Computed values

* amorphous InGaZnO_x (In/Ga/Zn molar ratio 1/2/1), O atom (bonded to 1 In and 2 Ga; 3.07 Å from the defect) at an O vacancy (charge 0; the missing O was bonded to 1 In and 2 Ga; nearest metals In at 1.6 Å, Ga at 1.7 Å, Ga at 2.1 Å, Ga at 3.5 Å and Ga at 3.7 Å): HSE06 on r2SCAN geometries (remark: such values missed their lab check; a learned potential made the glass) C_Q(¹⁷O) 4.69 MHz
* substitutional N on an O site near the amorphous HfO₂/amorphous InGaZn₄O₇ interface, 2.7 Å into the amorphous InGaZn4O7 from interface 1: HISS (remark: one site in one model; includes a wider rearrangement of the stack; the same calculation in HSE06 missed its lab check) E(+3/+2) − EV, with EV of amorphous InGaZn₄O₇ 1.95 eV, E(+2/0) − EV, with EV of amorphous InGaZn₄O₇ 2.32 eV
* Si₂N₂O (amorphous), reaction Si-O + HBr → Si-Br + H-O of one molecule with one Si-O bond, at one 1.63 Å bond picked as typical, with the attacked Si bonded to 2 O and 2 N, and the leaving O to 2 Si at an angle of 135° to the bond: r2SCAN+rVV10 (remark: this method missed its lab check on reaction energies; a learned potential made the glass) ΔE_rxn (vs. free molecule + empty glass, negative = favourable) 2.11 eV
* rock salt AlN with Li on 16.7% of the cation sites and V on 16.7% of the cation sites, stress-free, one quasi-random Al32Li8V8N48 cell: DFT-PBEsol (remark: not checked against measurements) unit-cell parameter a 4.069 Å